DFT-r2SCAN run on AgGeBO4 in I-4 finished: formation energy per atom = -1.70 eV/atom
DFT-r2SCAN run on Er3SiO4(SeO3)2F in Pnna finished: formation energy per atom = -2.86 eV/atom
r²SCAN+rVV10 run on CsTl2NbS4 in I-42m, No. 121 finished: formation energy per atom = -1.00 eV/atom
r²SCAN+rVV10 run on Ag2HBr4 in P-1, No. 2 finished: formation energy per atom = -0.31 eV/atom
DFT-r2SCAN run on Zr3IrCu2 in Cmmm, No. 65 finished: formation energy per atom = -0.41 eV/atom
DFT-r2SCAN run on BaAuZn2Ga in I4mm finished: formation energy per atom = -0.46 eV/atom
DFT-r2SCAN run on Sr3Mg2Ga9 in Immm, No. 71 finished: formation energy per atom = -0.43 eV/atom
DFT-r2SCAN run on BaMg6Tl2 in P4/mmm, No. 123 finished: formation energy per atom = -0.18 eV/atom
r²SCAN+rVV10 run on AuSnPSe3 in P-1, No. 2 finished: formation energy per atom = -0.15 eV/atom
r²SCAN+rVV10 run on EuRe2O8 in P-3m1, No. 164 finished: formation energy per atom = -2.16 eV/atom
DFT-r2SCAN run on LaFePdSi2 in I-4m2 finished: formation energy per atom = -0.72 eV/atom
r²SCAN+rVV10 run on Ba6N3Te in P21/m finished: formation energy per atom = -0.92 eV/atom